DFT results

Formula; Symmetry; System; Functional; Remark; Result
monoclinic hafnium oxide; No. 14; Ti-Ca pair (Ti_Hf–Ca_Hf), charge -1, spin 1/2, about C1 symmetry, nucleus: O with 3 Hf at 2.05 to 2.13 Å, 2.73 Å from the atom with the most spin; r²SCAN on HSE06 geometries; "this charge is never the stable one; in a test radical the isotropic part was over 25% off the all-electron value"; "isotropic ¹⁷O hyperfine coupling a -5.30 MHz; axial ¹⁷O hyperfine coupling b (A∥ = a + 2b) -4.44 MHz"
α-alumina; No. 167; Y-C pair (Y_Al–C_O), charge +3, spin 1/2, about C1 symmetry, nucleus: O with 1 C at 1.41 Å, 2 Al at 1.91 to 2.11 Å and 1 Y at 2.39 Å, 1.41 Å from the atom with the most spin; HSE; -; "isotropic ¹⁷O hyperfine coupling a -7.83 MHz; axial ¹⁷O hyperfine coupling b (A∥ = a + 2b) -12.8 MHz; quadrupole coupling eQVzz/h of ¹⁷O -7.94 MHz; field-gradient asymmetry η 0.24; net spin on the atom (in its Voronoi cell) 0.068 electrons; net s spin on the atom (in its PAW sphere) 0.001 electrons"